Calculated properties

Crystal; System; Functional; Remark; Result
the reaction cyclo[C(CHCH2)CHCHCHCH]* → cyclo[C(CHCH)CHCHCHCH]* + H* on Mo(110); -; r²SCAN+rVV10//rev-vdW-DF2; not checked against measurements; reaction energy with each species adsorbed separately -0.45 eV
the reaction Ti(CH3CH(CH3)O)2(NH)* → Ti(CH3CH(CH3)O)2N* + H* on N/Ti-terminated TiN(100); -; optB88-vdW//rev-vdW-DF2; this method puts whole depositions too far uphill; reaction energy with each species adsorbed separately 0.63 eV
hydrogenated amorphous silicon carbonitride (SiCN:H) with 39% H (modelled as Si36N22C28H54); reaction Si-N + HCl → Si-Cl + H-N of one molecule with one Si-N bond, at one 1.79 Å bond picked for a low product and as typical, with the attacked Si bonded to 4 N, and the leaving N to 3 Si at angles of 112° and 127° to the bond; PBE0-D3(BJ) on r²SCAN+rVV10 geometries; "the same calculation in r2SCAN+rVV10 missed its lab check on reaction energies; the glass is a bond-switching model"; reaction energy relative to the gas-phase molecule and the pristine glass (negative = exothermic) -1.70 eV
the reaction MoF2* + H* → MoF* + HF* on Si-terminated tetragonal MoSi2(112); -; RPBE//rev-vdW-DF2; "this method puts whole depositions too far uphill; the surface itself rearranges"; reaction energy with each species adsorbed separately -0.50 eV
amorphous SiO2 with 4.1×10¹⁴ OH/cm²; "reaction [C4H9O3P]H* + MoCl5 → [C4H9O3P]MoCl4* + HCl at a full inhibitor layer of butylphosphonic acid (bound by BuPO3H2 + OH* → PC4H10O3* + H2O; 3.4 per nm²), surface cell area 1.45 nm²"; optB88-vdW//r²SCAN+rVV10; "not checked against measurements; a chelated product may be lower; one patch of a glass that a learned potential made; the slab has a lower form"; "energy of the adsorbed products relative to the separated reactants -0.89 eV; overall energy change of reaction from isolated reactants to isolated products -0.19 eV"
a-SiN:H ([H] = 20 at.%, cell composition Si44N62H26); reaction Si-N + H2O → Si-OH + H-N of one molecule with one Si-N bond, arithmetic mean across 3 typical bonds; r²SCAN on r²SCAN+rVV10 geometries; "the same calculation in r2SCAN+rVV10 missed its lab check on reaction energies; the glass is a bond-switching model; many such bonds gave no path; at some sites the attacked bond doesn't fully break; at some sites it includes a lasting rearrangement of the glass"; reaction energy relative to the gas-phase molecule and the pristine glass (negative = exothermic) 1.44 eV
H/Si(001)-(2×1), H-covered everywhere but the reaction site; "reaction GeCl2(g) → GeCl2* (addition to dangling bonds; the Ge atom bridges the two sites) at the two atoms of one dimer (bare Si and bare Si), 2.36 nm² supercell"; RPBE//r²SCAN+rVV10; not checked against measurements; energy change on going from the separated reactants to the product -0.94 eV
reaction N2H4* → 2 NH2* on Ir(111) precovered with 1.9 (MeCp) per nm²; supercell area of 1.61 nm²; optB88-vdW//rev-vdW-DF2; not checked against measurements; reaction energy with each species adsorbed separately -1.02 eV
surface dissociation step AlH2I* + * → AlHI* + H* on Al/Rh-terminated RhAl(110); -; optB88-vdW//rev-vdW-DF2; "this method puts whole depositions too far uphill; a bond is so stretched that an adsorbate may be little more than its pieces"; reaction energy with each species adsorbed separately -0.17 eV
CH3CHC(a) → CH2CHC(a) + H(a) on the Al-terminated (100) face of RuAl; -; optB88-vdW//rev-vdW-DF2; not checked against measurements; reaction energy with each species adsorbed separately -0.15 eV
H-transfer step from adsorbed CH3C(CH)CHC(CH)CH3 to the Ru(10-15) surface, CH3C(CH)CHC(CH)CH3* → CH3C(C)CHC(CH)CH3* + H*; -; optB88-vdW//rev-vdW-DF2; not checked against measurements; reaction energy with each species adsorbed separately -0.50 eV
Cu2O(100) with 5.6 bridging OH per nm² (a model of copper's native oxide); reaction O-H* + Mo(C6H6)2 → O-Mo(C6H6)(C6H6·H)*, 1.43 nm² cell; optB88-vdW//r²SCAN+rVV10; "not checked against measurements; a structure isn't fully relaxed"; energy of the adsorbed products relative to the separated reactants -0.18 eV
amorphous TiO2 with 4.1×10¹⁴ OH/cm²; "reaction O-H* + MoCl5 → O-MoCl4* + HCl at a full inhibitor layer of butylphosphonic acid (bound by BuPO3H2 + OH* → PC4H10O3* + H2O; 3.4 per nm²), less one molecule per cell,, surface cell area 1.46 nm²"; optB88-vdW//r²SCAN+rVV10; "not checked against measurements; one patch of a glass that a learned potential made; the reference layer relaxed to a lower form"; overall energy change of reaction from isolated reactants to isolated products 0.99 eV
clean W(110); "reaction HfCp(NMe2)3 → C11H22HfN3* + H* (by C-H scission; HfCp(NMe2)3 = (cyclopentadienyl)tris(dimethylamido)hafnium), surface cell area 1.13 nm²"; optB88-vdW//r²SCAN+rVV10; not checked against measurements; energy of the adsorbed products relative to the separated reactants -3.54 eV
(2×1)-reconstructed Si0.5Ge0.5(100) with each dimer atom capped by one H; reaction Si-H* + SiH3Me → Si-SiH2Me* + H2 (SiH3Me = methylsilane), surface cell area 1.22 nm²; r²SCAN+rVV10; "not checked against measurements; one random arrangement of the alloy; other bonds change too"; "energy of the adsorbed products relative to the separated reactants -0.24 eV; overall energy change of reaction from isolated reactants to isolated products -0.20 eV; product desorption energy 0.04 eV"
H-transfer step from adsorbed CH3N(C)CH2CNCH3 to the Ni(111) surface, CH3N(C)CH2CNCH3* → CH3N(C)CH2CNCH2* + H*; -; rev-vdW-DF2; not checked against measurements; reaction energy with each species adsorbed separately 0.43 eV